{"formula": "CuSnO2", "case": "sheet", "xc": "PBE", "a-axis lattice constant [Å]": 3.844, "distance between the outermost atomic planes [Å]": 1.546}
{"formula": "K2CdSiSe4", "sg": "I-4", "xc": "PBE", "a-axis lattice constant [Å]": 7.540, "lattice parameter c [Å]": 8.773}
{"formula": "6R-TaS2", "xc": "PBE+D3(BJ)", "a-axis lattice constant [Å]": 3.315, "lattice parameter c [Å]": 34.84, "theoretical density [g/cc]": 7.364, "mean nearest-neighbour (NN) spacing [Å]": 2.464, "average layer-to-layer distance [Å]": 5.806, "experiment": "a = 3.335, c = 35.85 Å (hR6, hexagonal cell); TaS2 (hexagonal): density 6.86 g/cm³ (298 K)"}
{"formula": "Si6C5Ge", "sg": "Cm", "case": "gallium incorporated on the silicon sublattice (Ga_Si) (site 2 of 6), Ga doping level: 8.33%", "xc": "PBE", "a-axis lattice constant [Å]": 10.92, "unit-cell edge length b [Å]": 3.150, "lattice parameter c [Å]": 9.664, "average distance from the dopant atom to the nearest neighboring atom [Å]": 1.991, "relative change in volume per atom [%]": 0.576}